DFT results

At the ωB97M-V with measured sublimation enthalpies level, the reaction RuOF4(g) + 3 HCOOH(g) → Ru(s) + 3 CO2(g) + H2O(g) + 4 HF(g) (remark: this method missed its lab check) shows a reaction enthalpy at 298 K of -6.81 eV. At the ωB97M(2) with measured sublimation enthalpies level, the reaction Mo(N(CH3)2)4(g) + 4 CH3OH(g) → Mo(s) + 4 HCN(g) + 4 CO(g) + 12 H2(g) + 4 CH3(g) (remark: the same calculation in ωB97M-V missed its lab check) shows a reaction enthalpy at 298 K of 14.62 eV.